First-principles data

Q: What does v2-sregTM give for A15 triniobium tin?
A: The density of states N(E) averaged over approximately EF ± 0.2 eV is 1.499 states/eV per atom.

Task: estimate the r2SCAN result for Ba4Mg3Zn [P4/mmm] (-1.2% biaxial strain in the (001) plane).
Answer: unit cell dimension a 4.199 angstrom, lattice parameter c 17.82 angstrom, mass density 3.636 g/cm³, mean nearest-neighbour (NN) spacing 3.677 angstrom, shortest center-to-vertex distance in the Zn coordination polyhedron 3.555 angstrom and maximum first-shell bond length around zinc 3.555 angstrom

Task: estimate the HSE06 result for orthorhombic BaBrSe [No. 71].
Answer: calculated energy band gap 2.72 eV

Task: estimate the PET-OMAD-S (machine-learned potential) result for orthorhombic NbTa6W5 [No. 71].
Answer: mean atomic volume 16.7 Å³ per atom

Task: estimate the r2SCAN result for orthorhombic Al2B2InPSb4 [No. 44] (constrained to the InAl2B2Sb4As lattice).
Answer: effective mass of electrons 0.20 m_0

Task: estimate the PET-MAD-S 1.6 (machine-learned potential) result for Au3Ag2Zn [Cmmm] (-0.5% uniaxial strain along [100]).
Answer: strain energy Es 0.066 meV atom⁻¹ and uniaxial stress σ (positive in tension) -0.245 GPa

Task: estimate the HISS+SOC result for trigonal carbon diselenide [No. 164].
Answer: density of states N(E) averaged over approximately EF ± 0.4 eV 0.462 states/eV per atom

Task: estimate the MACE-MPA-0 (machine-learned potential) result for tetragonal Mo5Sb4 [No. 87] (remark: without LO-TO splitting).
Answer: highest phonon wavenumber at q = 0 (without LO–TO splitting) 209 cm-1

Task: estimate the rSCAN result for tetragonal AuBa2CoN [No. 123] (+1% (001) biaxial strain).
Answer: density of states N(E) averaged over approximately EF ± 0.2 eV 0.459 states/eV per atom

Q: What does WC give for Fe2MnNi [Fm-3m]?
A: The calculated energy band gap is 0.00 eV.

Q: What does PBEsol give for cubic LiNbRuSi [No. 216]?
A: The ΔHf is -0.55 eV atom⁻¹.

Q: What does PET-MAD-S 1.6 (machine-learned potential) give for rhombohedral AuF6Tc [No. 148] (remark: without LO-TO splitting)?
A: The highest phonon wavenumber at q = 0 (without LO–TO splitting) is 575 cm-1.